Calculated properties

| compound | case | method | remark | valence band offset (this phase's VBM minus the wurtzite film's, aligned on the anions) [eV] | CBM relative to the wurtzite film's CBM (anion-aligned) [eV] |
|---|---|---|---|---|---|
| calcium and zirconium co-doped AlN, hexagonal BN-like polymorph with planarity enforced, 8.33% and 8.33% of cation sites respectively | clamped to the wurtzite phase's (0001) plane at 0% biaxial strain, one quasi-random Al40Ca4Zr4N48 cell | HSE06 on r2SCAN+rVV10 geometries | not checked against measurements | 0.85 | 0.04 |